Calculated properties

formula, space group, method, remark, ω_max(Γ) [1/cm]
Ba3SrCa2S6, C2/m, r²SCAN+rVV10, without LO-TO splitting, 251